First-principles data

* clean Mo(110), surface Mo atom (bonded to 10 Mo, and to 2 C of the adsorbate; 0.1 Å above the adsorbate-free surface's top heavy atom; one of 2 alike) beside intact adsorbed Pt(MeCp)Me3, at a coverage of 0.89/nm²: PBEsol ΔSCF on r2SCAN+rVV10 geometries (remark: its lab check passed, but had no case like this; partly dissociated, with a bond stretched by over 18%) Mo 3d5/2 core-level binding energy relative to EF (calibrated against one experimental peak) 227.76 eV, molybdenum 3d5/2 core-electron binding energy shift (ΔCEBE) from the same level in the substrate -0.14 eV
* the gas-phase dissociation ScCl3(NCMe)⁺ → ScCl2(NCMe)⁺ + Cl, NCMe: acetonitrile: ωB97M-V//ωB97X-D3(BJ) (remark: not checked against measurements) 0 K dissociation energy 1.26 eV
* wurtzite ZnO (P63mc), Pt on Zn's site: hybrid DFT (HSE06) upper limit of the stable charge-state range 2 e, lowest value of q among the stable charge states -1 e
* gaseous InFCl2, name: dichlorofluoroindium: ωB97M-V without VV10//ωB97X-D3(BJ) dipole moment μ 1.03 D
* the gas-phase reaction Si(NMe2)4 → SiH(NMe2)3 + MeN=CH2: PBE0-D3(BJ) (remark: not checked against measurements) enthalpy of reaction at 298 K 172.3 kJ/mol, reaction entropy change at 298 K, 1 bar 192 J/(mol K)
* (101)-oriented α-cristobalite SiO₂ with 4.9 single surface silanol groups per square nanometer, etch step (*O)3SiF + PF5(g) → (*O)2SiF2 + *OPF4 (PF5 breaking the Si-O back bond), cell area 1.63 nm²: HSE06-D3(BJ)//r2SCAN+rVV10 with a ωB97M-V cluster correction (remark: not checked against measurements) energy of adsorption before reaction (negative = favourable) -0.29 eV, reaction energy from separated reactants to product 0.51 eV
* clean Pt(111), one impact of a neutral 14.3 eV Xe atom, approach at 45° from perpendicular, extrapolated incoming path passing two first-layer Pt atoms at 1.72 and 1.99 Å, target temperature 0 K: r2SCAN molecular dynamics (remark: not checked against measurements; one trajectory, not a mean) number of substrate bonds left broken 0.00
* Ru + Ag system (two neutral atoms in free space), lowest-lying state found, central collision (b = 0), energy in the centre-of-mass frame: scalar-relativistic ωB97M-V (remark: not checked against measurements) r_min at 1 eV 2.026 Å, r_min at 3 eV 1.908 Å, r_min at 10 eV 1.693 Å, r_min at 30 eV 1.443 Å, r_min at 100 eV 1.164 Å, r_min at 300 eV 0.924 Å
* Sc₆Pb₅ (Ibam), after r2SCAN structural relaxation, unit cell with c < a < b: r2SCAN + spin-orbit coupling + Boltzmann transport with a constant mean free path (remark: the same calculation in r2SCAN missed its lab check) Hall carrier concentration nH at 295 K (from the magnitude of the mean RH) 1.17 ×10²² cm⁻³, Hall mobility at 295 K divided by the mean free path in nm 0.836 cm2/V·s
* α-tellurium dioxide, F substituting for O (F_O): DD-RSH-CAM (remark: this method missed its lab check) upper limit of the stable charge-state range 1 e, lowest value of q among the stable charge states -1 e
* the aqueous equilibrium [Cr(H2O)6]³⁺ + CH2N5⁻ ⇌ [Cr(CH3N5)(OH)(H2O)4]²⁺ + H2O, ligand, in any protonation state: 5-aminotetrazolate: ωB97M-V/SMD//B3LYP-D4 with 12 explicit outer waters (remark: this method missed its lab check; the method's mean absolute error on like measurements is 1.8 log units) lg K for complex formation at 25 °C 5.9, standard Gibbs free energy of reaction at 25 °C -33.4 kJ/mol
* gaseous CCl2⁺, doublet, cation of: dichloromethylene: ωB97X-D3(BJ) center-to-ligand C-Cl separation 1.583 Å, Cl-C-Cl bond angle 136 deg
* SrTiO₃–BaZrO₃ perovskite superlattice with (001) orientation, unstressed stack of alternating 2- and 2-cation-plane slabs, Pc: r2SCAN+rVV10 (remark: not checked against measurements) average Zr bond length 2.084 Å, smallest nearest-neighbor distance around Zr 2.051 Å, effective coordination number of Zr 6, maximum atomic displacement of Zr relative to its ideal position 0.16 Å, maximum atomic displacement of O relative to its ideal position 0.50 Å
* gas-phase reaction ZrI4 + H2S → ZrI3(SH) + HI: CCSD(T)//PBE0-D3(BJ) (remark: not checked against measurements; the barrier from the reactants' complex may be much higher) ΔH^‡ at 298 K for one step, referenced to isolated reactants 68.7 kJ/mol
* the product complex of the gas-phase ligand exchange MoCl5 + BH3 → MoHCl4 + BH2Cl, doublet: PW6B95-D3(BJ)//ωB97X-D3(BJ) (ωB97X-V for some structures) (remark: not checked against measurements) relative enthalpy ΔH at 298 K (isolated reactants taken as zero) -90.3 kJ/mol
* gaseous ScH, name: scandium monohydride: B2GP-PLYP-D3(BJ)//ωB97X-D3(BJ) (remark: not checked against measurements; a ground state's spin is unsure; not a one-electron transition, so may not be a spectrum's first strong band) vertical ionization energy 6.25 eV
* amorphous In-Ga mixed oxide with a molar In-to-Ga ratio of 1:5, O atom (neighbours Ga at 1.82 Å (which has 3 O), In at 2.14 Å (5 O), In at 2.20 Å (5 O), Ga at 2.34 Å (5 O); 3.16 Å from the defect) at an O vacancy (charge +1; the missing O was bonded to 1 In and 2 Ga; nearest metals Ga at 1.7 Å, In at 1.9 Å, Ga at 2.3 Å, Ga at 3.2 Å and Ga at 3.4 Å): DFT (r2SCAN) (remark: not checked against measurements; a learned potential made the glass; this form is never the stable one in HSE06) ¹⁷O Fermi contact term -37.3 MHz, ¹⁷O hyperfine coupling Axx (smallest-magnitude principal value) -25.4 MHz, intermediate-magnitude principal component of the oxygen-17 hyperfine interaction -25.6 MHz, principal ¹⁷O hyperfine coupling constant of largest magnitude -60.8 MHz
* CH₂* → CH* + H* on Co(0001): optB88-vdW//rev-vdW-DF2 (remark: the same calculation in rev-vdW-DF2 missed its lab check) activation energy (Ea) relative to the adsorbed reactant state 0.22 eV
* short-circuited Re/wz-Al₀.₆₇Sc₀.₃₃N/Re heterostructure with all layers (0001)-oriented, monodomain film with 8 cation planes and abrupt contacts, chemically ordered with the minority cation in zigzag chains, lattice mismatch taken up by straining the hcp Re: r2SCAN+rVV10 (remark: not checked against measurements) lower principal epitaxial strain of the electrode on the film (tensile positive) 2.3 %, higher principal misfit strain in the electrode fitted to the film (+ tensile, − compressive) 2.8 %
* cubic indium oxide, N at an interstitial site (Nᵢ), most favourable atomic arrangement for each defect charge: DFT (r2SCAN) (remark: not checked against measurements) transition level ε(2+/+) measured from the VBM 1.13 eV, pressure coefficient of ε(+2/+1) − EV -13 meV/GPa, linear pressure coefficient of E_CBM − ε(+2/+1) 47 meV/GPa
* 4H-SiC (P63mc), Si on C's site next to a vacancy of C, 4H polytype, charge +2, C1 symmetry, local vibrational mode: the 2nd highest of 2, in a phonon gap: DFT (r2SCAN) (remark: its lab check passed, but had no case like this) wave number within the harmonic approximation 649 cm^-1
* gaseous ZnH(NHtBu): PBE0-D3(BJ) Zn-H internuclear separation (center-ligand) 1.503 Å, Zn-N internuclear separation (center-ligand) 1.801 Å, intrinsic atomic orbital charge on the central Zn 1.18 e, QTAIM charge on the central Zn 0.88 e
* H* on Ir(111) with 5.8 pre-adsorbed CH₃C* per nm², supercell area of 1.03 nm²: rev-vdW-DF2 shortest H-Ir distance (adsorbate H, surface Ir) 1.61 Å
* amorphous InGaZnO_x (In/Ga/Zn molar ratio 5/1/3), O atom (bonded to 3 In and 1 Zn at 2.12 to 2.20 Å), quenched sample no. 1, free of defects: r2SCAN with semicore states (remark: such values missed their lab check; a learned potential made the glass) ¹⁷O quadrupole coupling constant (C_Q) 2.88 MHz